Calculated properties

Task: estimate the DFT (r2SCAN) result for manganese rhenium nitride (MnReN₂) in R3m, no. 160.
Answer: ΔEf -0.18 eV atom⁻¹

Task: estimate the r2SCAN+D4 result for Ge₂Sb₄Se₃ in R3̄m, no. 166.
Answer: average volume per atom 27.9 Å3/atom

Task: estimate the DFT (r2SCAN) result for iron hafnium zirconium nitride (FeHf₂ZrN₅) in Cm, no. 8.
Answer: average volume per atom 12.0 Å3/atom

Q: What does r2SCAN+U give for cobalt gallium oxide (CoGa₂O₅) in C2/m, no. 12?
A: The average volume per atom is 10.4 Å3/atom.